DFT results

Formula; System; Theory; Computed gap between the filled and empty levels at Γ (in a periodic sheet of 94 atoms) [eV]
one N2 molecule on free-standing monolayer h-BN with a ten-atom hole (two fused rings) whose 8 rim atoms each carry one H; the relaxed defect's two sides differ, and one is called the upper, in its physisorption well on the way out below; HSE06-D3(BJ) on r2SCAN+rVV10 geometries; 5.21